Simulation summary

| compound | theory | remark | result |
|---|---|---|---|
| an O vacancy holding one H in amorphous In-Sn-Zn oxide (In:Sn:Zn = 3:1:2) | HSE06 (relaxed in HSE06) | a learned potential made the glass; not checked against measurements | standard deviation of the per-H reaction energy for H uptake by the vacancy from H₂ gas across sites, charge state 0 when empty, +1 when filled, E_F at the conduction band minimum 0.37 eV |
| two H trapped at one O vacancy in amorphous In–Ga–Zn–O with an In:Ga:Zn cation ratio of 1:1:2 | HSE06 (relaxed in HSE06) | a learned potential made the glass; not checked against measurements | standard deviation of the per-H reaction energy for H uptake by the vacancy from H₂ gas across sites, charge state 0 when empty, 0 when filled, E_F at the conduction band minimum 0.18 eV; standard deviation of the per-H reaction energy for H uptake by the vacancy from H₂ gas across sites, charge state +2 when empty, 0 when filled, E_F at the conduction band minimum 0.24 eV |